Computed values

| formula | symmetry | theory | remark | energy of mixing from Pd3Sn and Pd3In in the Pm-3m structure [meV/atom] |
|---|---|---|---|---|
| SnIn2Pd9 | P-3m1 | revTPSS | doubtful: it includes the strain energy of another functional's geometry | 0.570 |